A C atom (in C3H9Si; bonded to 3 H and Si; one of 3 alike) of reacted SiMe3Cl (split into C3H9Si (on O) and Cl (on Al)) on hydroxylated α-Al2O3(0001) (5.1 terminal OH/nm², 5.1 bridging OH/nm²) (0.73 nm⁻² coverage) was studied in r2SCAN on r2SCAN+rVV10 geometries (remark: other products may be lower), where its Bader charge of C (ground state) equals -0.77 e, its Bader charge of C (with the core hole, counting its charge) equals -1.43 e, its adsorbate's gain of Bader electrons with the core hole (which overstates the charge transfer) equals 0.09 and its range of the initial-state C 1s shifts over the like atoms (highest less lowest) equals 0.24 eV. Within r2SCAN on r2SCAN+rVV10 geometries, a C atom (in C2H7O3Ti; bonded to 3 H and O; one of 2 alike) of the adsorbed product of the step O-Ti(OMe)3* + H2O → O-Ti(OH)(OMe)2* + MeOH (earlier: Ti(OMe)4 monomer binds at O-H and loses OMe as MeOH) on hydroxylated anatase TiO2 (001) facet with 4.7 singly coordinated OH groups per nm² (0.78 nm⁻² coverage) (remark: the real surface's full reconstruction is left out; the product may have lower forms) is found to have a Bader charge of C (ground state) of 0.50 e, a Bader charge of C (with the core hole, counting its charge) of -0.54 e, an adsorbate's gain of Bader electrons with the core hole (which overstates the charge transfer) of 0.19 and a range of the initial-state C 1s shifts over the like atoms (highest less lowest) of 0.32 eV. A C atom (in C2H3O2; bonded to 3 H and C) of the adsorbed product of the step OH* + AcOH → OAc* + H2O on hydroxylated wurtzite ZnO(0001) (5.6 bridging OH/nm²) (0.92 nm⁻² coverage) was studied in r2SCAN on r2SCAN+rVV10 geometries (remark: the slab has an unscreened polarization field; the product may have lower forms), where its Bader charge of C (ground state) equals -0.01 e, its Bader charge of C (with the core hole, counting its charge) equals -1.09 e and its adsorbate's gain of Bader electrons with the core hole (which overstates the charge transfer) equals 0.14. Within r2SCAN on r2SCAN+rVV10 geometries, a C atom (bonded to H and 2 N; C-N 1.33 to 1.35 Å) of intact adsorbed 1,2,4-triazole on clean Co(0001) (1.19 nm⁻² coverage) is found to have a Bader charge of C (ground state) of 1.06 e, a Bader charge of C (with the core hole, counting its charge) of -0.27 e, a local spin moment of C (ground state) of -0.01 μB, a local spin moment of C (with the core hole) of -0.11 μB and an adsorbate's gain of Bader electrons with the core hole (which overstates the charge transfer) of 0.71. Within r2SCAN on r2SCAN+rVV10 geometries, a C atom (bonded to 3 H and B, and to Hf of the surface) of intact adsorbed BMe3 on HfO2(-111) (monoclinic, hydroxylated, 2.3 terminal OH nm⁻² + 2.3 bridging OH nm⁻²) (0.76 nm⁻² coverage) is found to have a Bader charge of C (ground state) of -0.49 e, a Bader charge of C (with the core hole, counting its charge) of -1.32 e and an adsorbate's gain of Bader electrons with the core hole (which overstates the charge transfer) of 0.13. Within r2SCAN on r2SCAN+rVV10 geometries, a C atom (bonded to 2 H, N and C) of intact adsorbed (3-aminopropyl)triethoxysilane on clean Mo(110) (0.65 nm⁻² coverage) is found to have a Bader charge of C (ground state) of 0.40 e, a Bader charge of C (with the core hole, counting its charge) of -0.75 e and an adsorbate's gain of Bader electrons with the core hole (which overstates the charge transfer) of 0.53. Within r2SCAN on r2SCAN+rVV10 geometries, a C atom (bonded to O, and to Al of the surface) of intact adsorbed CO on (0001) surface of AlN with three fluorine atoms for every four outermost aluminum atoms (1.00 nm⁻² coverage) (remark: the slab has an unscreened polarization field; a bond of the surface opens; less sure, as electrons probably drifted into a level that the hole pulls down) is found to have a Bader charge of C (with the core hole, counting its charge) of 0.74 e and an adsorbate's gain of Bader electrons with the core hole (which overstates the charge transfer) of 0.55. Within r2SCAN on r2SCAN+rVV10 geometries, a C atom (in CO; bonded to O, and to 4 Ta of the surface) of the adsorbed product of the step W(CO)5* → W(CO)4* + CO* (earlier: W(CO)6 dissociates at its bond to CO) on clean Ta(110) (0.81 nm⁻² coverage) (remark: the product may have lower forms) is found to have a Bader charge of C (ground state) of -0.40 e, a Bader charge of C (with the core hole, counting its charge) of -0.82 e and an adsorbate's gain of Bader electrons with the core hole (which overstates the charge transfer) of 1.02. Within r2SCAN on r2SCAN+rVV10 geometries, a C atom (in C2H5; bonded to 2 H and C, and to 3 W of the surface; one of 2 alike) of the adsorbed product of the step ZnEt* → Zn* + Et* (earlier: ZnEt2 dissociates at its bond to Et) on bare W(110) (coverage 0.88 per nm²) (remark: the product may have lower forms) is found to have a Bader charge of C (ground state) of -0.54 e, a Bader charge of C (with the core hole, counting its charge) of -1.23 e, an adsorbate's gain of Bader electrons with the core hole (which overstates the charge transfer) of 0.67 and a range of the initial-state C 1s shifts over the like atoms (highest less lowest) of 0.17 eV. Within r2SCAN, carbon-site boron complexed with silicon-site boron in 4H-silicon carbide (P63mc) (4H host, defect charge 0, C site (C–Si 4 × 1.89 Å) and Si site (Si–C 4 × 1.89–1.90 Å)) is found to have a Bader charge of C (mean over 3 atoms 4.0 Å from the defect's centre) of -2.69 e. Within r2SCAN on r2SCAN+rVV10 geometries, a C atom (in C2H5O; bonded to 3 H and C) of reacted EtOH (split into C2H5O (on Y) and H (on O)) on hydroxylated (111) surface of bixbyite-type Y2O3 with a bridging OH coverage of 3.1 nm⁻² (0.52 nm⁻² coverage) (remark: other products may be lower) is found to have a Bader charge of C (ground state) of -0.03 e, a Bader charge of C (with the core hole, counting its charge) of -1.09 e and an adsorbate's gain of Bader electrons with the core hole (which overstates the charge transfer) of 0.14. An added C atom (bonded to 3 W at 2.03 to 2.54 Å and 2 Hf at 2.23 to 2.36 Å; 1.5 Å outside the electrode's outer plane) at C on O's site (1.5 Å outside the electrode's outer plane) in a stack of W(110)/m-HfO2(010)/W(110) (+5.6 O/nm²) was studied in r2SCAN (remark: one small model of the interface), where its Bader charge of C (ground state) equals -1.64 e. A C atom (bonded to H and 2 C; one of 4 alike) of intact adsorbed ZrCp(NMe2)3 on bare CoSi2(111), ending in a Si-Co-Si trilayer (coverage 0.91 per nm²) was studied in r2SCAN on r2SCAN+rVV10 geometries (remark: partly dissociated, with a bond stretched by over 18%; the hole is probably overscreened in this small cell; a charge-transfer final state, so the main line may lie higher), where its Bader charge of C (with the core hole, counting its charge) equals -1.26 e and its adsorbate's gain of Bader electrons with the core hole (which overstates the charge transfer) equals 0.69. A C atom (in C4H12N2Sn; bonded to 3 H and N; one of 4 alike) of the adsorbed product of the step O-H* + O-Sn(NMe2)3* → (O)2Sn(NMe2)2* + HNMe2 (earlier: Sn(NMe2)4 binds at O-H and loses NMe2 as HNMe2) on hydroxylated rutile SnO2(110), with 4.7 terminal OH and 4.7 bridging OH per nm² (coverage 0.78 per nm²) was studied in r2SCAN on r2SCAN+rVV10 geometries (remark: the product may have lower forms), where its Bader charge of C (ground state) equals 0.40 e, its Bader charge of C (with the core hole, counting its charge) equals -0.74 e, its adsorbate's gain of Bader electrons with the core hole (which overstates the charge transfer) equals 0.14 and its range of the initial-state C 1s shifts over the like atoms (highest less lowest) equals 0.30 eV. Within r2SCAN, oxygen-site carbon complexed with oxygen-site carbon in monoclinic zirconium dioxide (P21/c) (charge 0, on the O site with 4 Zr at 2.15 to 2.27 Å and the O site with 3 Zr at 2.05 to 2.16 Å, atom: C with 1 C at 1.37 Å and 3 Zr at 2.19 to 2.42 Å, part of the defect) is found to have a Bader charge of C (ground state) of -0.92 e. Within r2SCAN on r2SCAN+rVV10 geometries, a C atom (in C2H5Ga; bonded to 3 H and C) of reacted GaEt3 (split into C2H5Ga (on Pd) and 2 × C2H5 (on Pd)) on clean Pd(111) (0.95 nm⁻² coverage) (remark: other products may be lower; a charge-transfer final state, so the main line may lie higher) is found to have a Bader charge of C (with the core hole, counting its charge) of -1.11 e and an adsorbate's gain of Bader electrons with the core hole (which overstates the charge transfer) of 0.66.